* Hf₃S₄Se₂ [Cm], +1% biaxial strain in the (010) plane: PBE+D3(BJ) mean atomic volume 23 Å3/atom
* MgSiF₆ [P4/mmm]: rev-vdW-DF2 mean atomic volume 13 Å3/atom